Relaxed structures from a DFT study of the ligand transfer F* + Al(CH3)3 → CH3* + AlF(CH3)2, which hands CH3 to a top Al atom (originally bonded to 2 O and 2 F; already with 2 CH3 in place of as many F) on fluorinated α-Al2O3(0001), with 10.2 F per nm²

They can include metastable forms and reference structures, such as a clean host or a free molecule. Learned potentials proposed many of the starting structures, and made any amorphous part.

A slab (Al57C5F26H15O70), relaxed in r2SCAN+rVV10 with the first 42 atoms held:
173
Lattice="12.5758 0 0 -6.2879 10.891 0 0 0 27.5" pbc="T T F"
F 8.126 1.446 6.001
F 3.639 3.002 6.001
F -0.848 4.56 6
F 7.23 6.113 6.001
F 2.74 7.672 6
F -1.755 9.225 6
F 6.331 10.783 6
Al 0.031 0.167 7.603
Al 8.114 1.724 7.604
Al 3.624 3.28 7.603
Al -0.867 4.836 7.604
Al 7.217 6.391 7.604
Al 2.726 7.947 7.604
Al -1.766 9.503 7.603
F 8.436 0.029 8.319
F 3.944 1.584 8.319
F -0.547 3.14 8.318
F 7.538 4.697 8.318
F 3.046 6.253 8.318
F -1.445 7.808 8.318
F 6.639 9.364 8.318
O 11.106 0.622 8.385
O 1.325 1.072 8.357
O 6.614 2.178 8.385
O 9.409 2.628 8.357
O 2.123 3.734 8.385
O 4.918 4.184 8.357
O -2.368 5.29 8.385
O 0.427 5.74 8.357
O 5.716 6.846 8.385
O -4.065 7.295 8.357
O 1.225 8.402 8.385
O 4.02 8.852 8.357
O -3.267 9.957 8.384
O -0.472 10.407 8.357
Al 5.508 1.033 9.221
Al 1.017 2.589 9.221
Al 9.102 4.145 9.221
Al 4.61 5.701 9.221
Al 0.118 7.257 9.221
Al -4.372 8.813 9.221
Al 3.712 10.369 9.221
Al 2.662 0.473 9.548
Al 10.75 2.025 9.539
Al 1.769 5.134 9.545
Al -2.726 6.694 9.537
Al 5.357 8.25 9.54
Al 0.867 9.806 9.538
Al 6.246 3.578 9.55
O 4.284 0.113 10.472
O 6.811 0.527 10.486
O 9.613 0.9 10.46
O -0.2 1.666 10.468
O 2.326 2.078 10.504
O 5.11 2.456 10.484
O 7.879 3.223 10.466
O 10.406 3.636 10.483
O 0.632 4.009 10.466
O 3.394 4.776 10.477
O 5.916 5.197 10.489
O 8.713 5.57 10.464
O -1.101 6.331 10.462
O 1.424 6.748 10.482
O 4.222 7.125 10.463
O 6.983 7.892 10.468
O -3.069 8.306 10.487
O -0.272 8.678 10.458
O 2.493 9.446 10.461
O 5.019 9.861 10.488
O -4.766 10.234 10.471
Al 0.013 0.016 11.3
Al 8.102 1.565 11.285
Al -0.879 4.67 11.285
Al 7.203 6.236 11.287
Al 2.709 7.788 11.285
Al -1.779 9.347 11.28
Al 3.599 3.126 11.355
Al 5.371 1.035 11.837
Al 0.901 2.58 11.834
Al 8.968 4.141 11.811
Al 4.478 5.702 11.82
Al -0.014 7.245 11.808
Al -4.512 8.819 11.82
Al 3.58 10.364 11.811
O 8.354 0.143 12.627
O 11.15 0.511 12.622
O 6.651 2.082 12.636
O 9.18 2.487 12.637
O -0.629 3.243 12.644
O 2.19 3.608 12.645
O 7.464 4.82 12.641
O -2.323 5.178 12.618
O 0.201 5.59 12.633
O 2.964 6.366 12.64
O 5.762 6.752 12.631
O 8.286 7.16 12.649
O -1.527 7.91 12.636
O 1.268 8.29 12.605
O 3.793 8.709 12.638
O -3.229 9.854 12.636
O -0.7 10.252 12.635
O 1.101 0.917 12.664
O 3.895 1.698 12.716
O 4.707 4.055 12.668
O 6.555 9.471 12.672
Al 0.939 9.899 13.541
Al 2.745 0.581 13.609
Al 10.797 2.122 13.567
Al 6.32 3.708 13.56
Al 1.832 5.219 13.561
Al -2.656 6.779 13.559
Al 5.4 8.355 13.586
Al 12.443 0.005 13.896
Al 7.942 1.556 13.879
Al -1.013 4.669 13.873
Al 7.076 6.25 13.879
Al 2.566 7.773 13.872
Al -1.919 9.324 13.859
Al 3.558 3.099 14.038
O 6.862 0.391 14.7
O 2.303 1.966 14.746
O 7.665 3.087 14.742
O 10.451 3.535 14.724
O 5.98 5.118 14.723
O -1.329 6.18 14.749
O 1.451 6.646 14.711
O -3.016 8.177 14.715
O 2.26 9.286 14.729
O 5.027 9.762 14.744
F 9.524 1.024 14.771
O -0.457 1.516 14.762
F 0.54 4.132 14.776
O 3.13 4.682 14.757
F 8.636 5.685 14.801
F 4.143 7.244 14.798
O 6.759 7.754 14.786
F -0.363 8.776 14.8
O -2.221 10.798 14.794
F -4.865 10.327 14.87
Al 0.813 2.446 15.514
Al 8.957 3.993 15.497
Al 4.46 5.54 15.486
Al -0.038 7.083 15.503
Al -4.5 8.649 15.475
Al 3.512 10.222 15.51
H 5.964 2.353 15.648
C 4.905 2.642 15.599
Al 5.46 0.407 15.791
H 4.198 1.937 16.077
H 4.92 3.399 16.394
H 2.838 0.703 17.067
F 0.686 2.847 17.09
F 8.892 4.228 17.109
F 4.488 5.789 17.101
F -0.06 7.326 17.116
F -4.304 8.793 17.13
F 3.161 10.558 17.069
H 5.908 10.885 17.117
H 0.568 10.133 17.503
C -0.41 10.62 17.538
H 5.484 9.301 17.792
H -1.133 9.886 17.899
C 5.965 10.261 18.018
C 2.691 0.676 18.156
H 5.941 0.516 18.293
H 2.212 1.621 18.426
H 3.674 0.656 18.626
Al -4.761 10.048 18.649
H 5.315 10.754 18.745
H -3.309 8.514 20.104
C -4.311 8.945 20.191
H 7.568 8.118 20.351
H -4.31 9.538 21.112
